Calculated properties

amorphous Al2O3 with a surface OH density of 7.2 nm⁻², surface Al atom (bonded to 5 O, and to O of the adsorbate; 1.9 Å below the adsorbate-free surface's top heavy atom) beside intact adsorbed acetone, at a coverage of 0.90/nm² / r²SCAN+rVV10 (remark: one small patch, and a learned potential made the glass; the surface is metastable, as it has a lower form) / smallest bonded Al–O distance: 1.83 Å / maximum Al–O bond length: 2.12 Å / Al(surface)-O(adsorbate) bond distance: 1.95 Å